InGaAlP3 (#8)
functional: PET-OMat-S+D3(BJ) (machine-learned potential)
E_form: -0.38 eV per atom

In2GaTe2Se (#156), substitutional aluminum impurity at the gallium site, site fraction 1/4
functional: DFT-PBEsol
length of lattice vector a: 4.213 Å
cell length c: 10.25 Å
mean distance between the dopant and its 6 nearest neighbours: 2.741 Å
change in average atomic volume: 0.340 %

TiSiC2 (R3m), (11-20) surface, 7.9 Å film
functional: DFT-HSE06
computed Eg: 1.46 eV

Cd4S3Te (P3m1), As substituting for S (site 2 of 3), 1 in 12
functional: WC
remark: doubtful: it includes the strain energy of another functional's geometry
substitution energy E_sub: 1.79 eV

In5P2As3 (R3m), (11-20) surface, 4.3 Å film
functional: PBE+D3(BJ)
E_vac − E_VBM: 5.13 eV

marcasite-type OsSb2, substitutional tantalum impurity at the osmium site, site fraction 1/8
functional: DFT-PBEsol
substitution energy E_sub: 1.02 eV

Hf3Zr3N4O6 (Cm)
functional: DFT-PBEsol
computed maximum gap around the Fermi energy: 2.779 eV
computed energy of the lowest unoccupied state relative to the highest occupied state: 2.779 eV

Ga4TeSeS2 (#8)
functional: DFT (LDA)
effective mass of electrons: 0.17 m0

ordered Sn0.5Ge0.5O2 (010) (#65), 6.6 Å thin film
functional: PBE+D3(BJ)
E_vac − E_VBM: 7.67 eV

SrBiSbO6 (P312)
functional: DFT-PBEsol
hole eff. mass (directional harmonic avg.): 3.724 m0
Hill shear modulus: 41.37 GPa
Young's modulus (Voigt–Reuss–Hill average): 107.3 GPa
ω_max(Γ) of the simulation cell: 627.0 cm⁻¹
enthalpy of mixing ΔH_mix from the P-31m end members SrBi2O6 and SrSb2O6: 3.374 meV atom⁻¹
isotropic Poisson ratio (VRH): 0.297

Hf2ZrCN2 (#156), substitutional chlorine impurity at the carbon site, site fraction 1/4
functional: DFT-PBE
remark: doubtful: it includes the strain energy of another functional's geometry
substitution energy E_sub: 2.97 eV

MnBi, (10-10)-oriented film, ~11 Å thick, outermost Bi replaced by As
functional: WC
work function: 4.60 eV

Ru2Ir5Co5 (#156)
functional: DFT-PBEsol
length of lattice vector a: 2.657 Å
cell length c: 24.72 Å

HfSeS (#156), substitutional gallium impurity at the hafnium site (site 1 of 2), site fraction 1/8
functional: DFT-r2SCAN
remark: doubtful: it includes the strain energy of another functional's geometry
substitution energy E_sub: 4.58 eV

HfTi2Si3C6 (P31m), neutral Si vacancy, 36-atom cell, from the pure elements
functional: DFT-PBE
formation energy: 6.72 eV

normal spinel Mg2SnO4 (#227)
functional: DFT-PBE
V/N: 11.6 Å³ per atom